Calculated properties

amorphous phase of In-Ga-Zn-O with 1:3:6 cation stoichiometry, O atom (bonded to 1 Ga and 2 Zn; 2.86 Å from the defect) at an O vacancy holding one H (charge +1; as H on metal; the missing O was bonded to 1 In and 2 Zn; nearest metals Zn at 1.9 Å, In at 2.1 Å, Zn at 2.4 Å, Zn at 3.0 Å and Zn at 3.0 Å) by DFT-r2SCAN (remark: such values missed their lab check; a learned potential made the glass) → C_Q (e²qQ/h) of ¹⁷O 4.86 MHz, electric field gradient asymmetry parameter 0.39
InGaZnO₄ (amorphous, quench rate = 3 K/ps), O atom (neighbours Zn at 2.10 Å (which has 4 O), In at 2.15 Å (6 O), In at 2.18 Å (6 O), In at 2.32 Å (6 O); 2.55 Å from the defect) at interstitial H (charge -1; as H on metal; nearest metals Zn at 1.8 Å, In at 2.0 Å, Zn at 2.1 Å, Ga at 3.1 Å and Ga at 3.4 Å) by HSE06 on r2SCAN geometries (remark: such values missed their lab check; a learned potential made the glass; usually not the lowest form at this charge; includes a lasting rearrangement of the glass) → C_Q (e²qQ/h) of ¹⁷O 2.19 MHz, electric field gradient asymmetry parameter 0.75